With GGA-PBE, we obtain for rhombohedral PbSiO₃ (lead metasilicate) in R32, No. 155 (remark: doubtful) an orientationally averaged electronic relative permittivity ε_r,∞ of 6.458 and a directionally averaged long-wavelength refractive index of 2.541. As measured, PbSiO3 (monoclinic) has a refractive index of 1.961 (at 589 nm, single value).

Calculations on LiCuS in P63/mmc (+1% biaxial strain in the (0001) plane) with r²SCAN (remark: doubtful) yield an orientationally averaged electronic relative permittivity ε_r,∞ of 7.159 and a directionally averaged long-wavelength refractive index of 2.676.

Calculations on hexagonal HfS₄Se₄W₃ in P6̄m2, No. 187 with GFN1-xTB (tight binding) yield a bulk modulus of 55 GPa.

With r²SCAN, we obtain for trigonal Cd₂S₃SeZn₂ in P3m1, No. 156 a V/N of 23.0 Å3/atom.

Calculations on orthorhombic GeSiTi₂ in Pmmm, No. 47 (shear strain of +1.12% between the [001] and [010] directions) with GGA-PBE yield a D(E) averaged from about 0.2 eV below to about 0.2 eV above E_F of 0.613 states/eV per atom, a ΔE vs. the undeformed cell of -0.163 meV/atom and a shear stress σ_s of -0.268 GPa.

With MACE-MPA-0+D3(BJ) (machine-learned potential), we obtain for marcasite ruthenium diphosphide a minimum optical phonon frequency ω_min at the Γ point (imaginary modes negative) of 152.4 1/cm.

Calculations on hexagonal gallium(III) nitride (+2% axial strain along [11̄00] at fixed cross-section) with GGA-PBE yield a ΔE vs. the undeformed cell of 4.490 meV/atom and a σ (uniaxial, tension positive) of 6.212 GPa.

Calculations on trigonal MoNbSe₈W₂ in P3m1, No. 156 with PBE+D3(BJ) yield a D(E) averaged from about 0.4 eV below to about 0.4 eV above E_F of 0.218 states/eV per atom.